Crystal  Case  Method  Remark  Preferred charge state for a Fermi level at the Si valence-band edge [e]  Equilibrium charge state at EF = EC in Si [e]
a Si dangling bond (backed by three Si) near the interface of HfSiO4 on Si(001)  0.6 Å into the Si from interface 2, the lower (001) face of Si against HfSiO4  r²SCAN  one site in one model; shallow levels aren't counted  0.00  -1
normal Si-Si bond with added chlorine near the Si(001)/SiO₂ interface in model 2  1.9 Å from interface 1 on the Si side  HISS  one site in one model; shallow levels aren't counted; the passivant doesn't stay bonded at the defect; the defect moves or rebonds away from this site; includes a wider rearrangement of the stack  1  -1